{"formula": "the reaction Cu(hfac)(cod)(g) + 11/6 [AlH(CH3)2]3(g) → CuAl2(s) + AlH2(hfac)(g) + 5/2 Al(CH3)3(g) + cod(g) + 7/2 CH4(g)", "case": "cod: 1,5-cyclooctadiene, hfac: hexafluoroacetylacetonate", "xc": "r2SCAN+rVV10//rev-vdW-DF2", "remark": "this method missed its lab check, putting depositions too far uphill", "ΔE_rxn (electronic) [eV]": -1.39, "ΔrG at 200 °C, pi = 1 bar for every gas [eV]": -4.66, "ΔrG at 300 °C, pi = 1 bar for every gas [eV]": -5.34, "ΔrG at 400 °C, pi = 1 bar for every gas [eV]": -5.99}
{"formula": "reaction Ru(CH2CHCHCH2)(PhEt)(g) + 4 CH3CH(CH3)OH(g) → Ru(s) + 4 CH3C(CH3)O(g) + 6 C2H4(g)", "case": "PhEt: ethylbenzene", "xc": "rev-vdW-DF2", "remark": "this method missed its lab check, putting depositions too far uphill", "ΔE_rxn (electronic) [eV]": 3.98, "ΔrG at 200 °C, pi = 1 bar for every gas [eV]": -0.96, "ΔrG at 300 °C, pi = 1 bar for every gas [eV]": -1.87, "ΔrG at 400 °C, pi = 1 bar for every gas [eV]": -2.77}
{"formula": "reaction 3 W(s) + AlH3(N(CH3)3)(g) → AlN(s) + 3 WC(s) + 6 H2(g)", "xc": "optB88-vdW//rev-vdW-DF2", "remark": "this method missed its lab check, putting depositions too far uphill", "ΔE_rxn (electronic) [eV]": -3.17, "ΔrG at 200 °C, pi = 1 bar for every gas [eV]": -6.72, "ΔrG at 300 °C, pi = 1 bar for every gas [eV]": -7.24, "ΔrG at 400 °C, pi = 1 bar for every gas [eV]": -7.77}
{"formula": "the reaction ZrBr4(g) + 2 SiCl4(g) + 6 H2(g) → ZrSi2(s) + 4 HBr(g) + 8 HCl(g)", "xc": "r2SCAN+rVV10//rev-vdW-DF2", "remark": "this method missed its lab check, putting depositions too far uphill", "ΔE_rxn (electronic) [eV]": 10.14, "ΔrG at 200 °C, pi = 1 bar for every gas [eV]": 7.85, "ΔrG at 300 °C, pi = 1 bar for every gas [eV]": 7.38, "ΔrG at 400 °C, pi = 1 bar for every gas [eV]": 6.91}